{"compound": "BiAlB2O6", "space_group": "C2", "system": "+1.12% shear strain between [100] and [010]", "method": "GGA-PBEsol", "strain energy Es [meV per atom]": 0.175, "shear stress [GPa]": 0.353}
{"compound": "Ge2Bi2S5", "system": "two-dimensional (2D) nanosheet, lattice parameters set to Ge2Bi2Se5 values", "method": "GGA-PBEsol", "computed Eg^dir [eV]": 0.720}